Simulation summary

SrGeF6 (space group Fm-3m, no. 225) by SevenNet-0 (machine-learned potential) → minimum optical phonon frequency ω_min at the Γ point (imaginary modes negative) -40.28 cm⁻¹
BaInBi (space group P3m1, no. 156) by DFT-PBEsol → minimum optical phonon frequency ω_min at the Γ point (imaginary modes negative) 79.58 cm⁻¹
Mn3Ga2Al (space group Cmmm, no. 65), applied [010]–[001] shear of +4.5% by DFT-r2SCAN → minimum optical phonon frequency ω_min at the Γ point (imaginary modes negative) 154.4 cm⁻¹
In4Al2P3Sb3 (space group P3m1) by DFT-r2SCAN → minimum optical phonon frequency ω_min at the Γ point (imaginary modes negative) 27.93 cm⁻¹
Al3GaP3As (space group Pmm2, no. 25) by DFT-r2SCAN → minimum optical phonon frequency ω_min at the Γ point (imaginary modes negative) 95.31 cm⁻¹, ⟨ε∞⟩ 8.059, zero-frequency electronic refractive index (directional average) 2.839
SrCaMgGa (space group F-43m, no. 216) by HSEsol → minimum optical phonon frequency ω_min at the Γ point (imaginary modes negative) 80.93 cm⁻¹
Cd2Zn2S3Te (space group R3m) by MACE-MPA-0 (machine-learned potential) → minimum optical phonon frequency ω_min at the Γ point (imaginary modes negative) 26.82 cm⁻¹
Zr3C (space group Immm, no. 71) by DFT-r2SCAN → minimum optical phonon frequency ω_min at the Γ point (imaginary modes negative) 145.4 cm⁻¹
TaRu5Si4 (space group P4/mmm, no. 123), at 4 GPa by DFT-r2SCAN → minimum optical phonon frequency ω_min at the Γ point (imaginary modes negative) 32.26 cm⁻¹
TaNO (space group C2/m), +2.4% biaxial strain in the (100) plane, other dimensions held by DFT-PBEsol → minimum optical phonon frequency ω_min at the Γ point (imaginary modes negative) 53.53 cm⁻¹, ⟨ε∞⟩ 7.549, zero-frequency electronic refractive index (directional average) 2.748
Y2S3 (space group Fddd, no. 70) by MACE-MPA-0 (machine-learned potential) → minimum optical phonon frequency ω_min at the Γ point (imaginary modes negative) 51.87 cm⁻¹
BaPdZn2 (space group R-3m), +2.4% biaxial strain in the (0001) plane by DFT-r2SCAN → minimum optical phonon frequency ω_min at the Γ point (imaginary modes negative) 48.55 cm⁻¹
Mg3Ga3Si2TaO14 (space group P321, no. 150) by r2SCAN+D3(BJ) → minimum optical phonon frequency ω_min at the Γ point (imaginary modes negative) -152.6 cm⁻¹, ⟨ε∞⟩ 3.320, zero-frequency electronic refractive index (directional average) 1.822, optical birefringence (extraordinary minus ordinary) 0.080
Y2O3 (space group Pbcn, no. 60) by DFT-PBEsol → minimum optical phonon frequency ω_min at the Γ point (imaginary modes negative) 95.22 cm⁻¹, ⟨ε∞⟩ 4.370, zero-frequency electronic refractive index (directional average) 2.090 [measured: Y2O3 (Ia-3): electronic permittivity = 3.7 (from n squared), refractive index = 1.859 (at 4000 nm, 295 K)]
BaCrNiAs2 (space group I-4m2), +3.6% biaxial strain in the (100) plane by PET-OMat-S (machine-learned potential) → minimum optical phonon frequency ω_min at the Γ point (imaginary modes negative) 67.87 cm⁻¹
Cu2C (space group Fm-3m) by PBEsol+SOC → minimum optical phonon frequency ω_min at the Γ point (imaginary modes negative) 220.5 cm⁻¹
Zn5SeTe4 (space group R3m) by PET-OMat-S (machine-learned potential) → minimum optical phonon frequency ω_min at the Γ point (imaginary modes negative) 28.03 cm⁻¹, orientation-averaged phonon thermal conductivity at room temperature 7.505 W/mK, κL perpendicular to c at room temperature 7.914 W/mK, average κL at room temperature (isotopically pure) 7.700 W/mK
In2Al2PSb3 (space group P-4m2, no. 115) by PET-OMAD-S (machine-learned potential) → minimum optical phonon frequency ω_min at the Γ point (imaginary modes negative) 46.81 cm⁻¹
LaBi2O4Br (space group P4/mmm, no. 123) by DFT-r2SCAN → minimum optical phonon frequency ω_min at the Γ point (imaginary modes negative) 53.08 cm⁻¹
MoC (space group Cmcm, no. 63), at 8 GPa by PET-OMAD-S (machine-learned potential) → minimum optical phonon frequency ω_min at the Γ point (imaginary modes negative) 92.79 cm⁻¹
CuZn2GaS4 (space group I-4) by DFT-PBEsol → minimum optical phonon frequency ω_min at the Γ point (imaginary modes negative) 86.96 cm⁻¹
B5N2PAs2 (space group Cm) by DFT-r2SCAN → minimum optical phonon frequency ω_min at the Γ point (imaginary modes negative) 131.8 cm⁻¹
Li2InGaSe4 (space group I-4, no. 82), at 1.5 GPa by DFT-r2SCAN → minimum optical phonon frequency ω_min at the Γ point (imaginary modes negative) 67.19 cm⁻¹, ⟨ε∞⟩ 5.394, zero-frequency electronic refractive index (directional average) 2.322, optical birefringence (extraordinary minus ordinary) 0.073
CsAsF6 (space group R-3m, no. 166) by DFT-r2SCAN → minimum optical phonon frequency ω_min at the Γ point (imaginary modes negative) 45.98 cm⁻¹